Calculated properties

Task: estimate the DD-r²SCANH with spin-orbit coupling result for CdAl4P4S in R3m.
Answer: DD-r2SCANH minimum direct gap minus fundamental gap 0.84 eV